Calculated properties

According to DFT (PBEsol), Ag<sub>6</sub>CrMoS<sub>8</sub> [#38] has a mean distance from Mo to its 4 nearest neighbours of 2.221 Å.